| Crystal | Space group | Case | Functional | Surface energy per unit area [J/m2] |
|---|---|---|---|---|
| AuCO3 | Cmcm | (111) surface plane | r²SCAN | 0.07 |
| Co3B | I4/mcm | (112) surface | r²SCAN | 2.47 |
| FeSi-type RuGe | - | (201) surface plane | r²SCAN | 1.87 |
| Ir9HgSn8Bi2 | P-3m1 | (0001) surface | r²SCAN | 0.20 |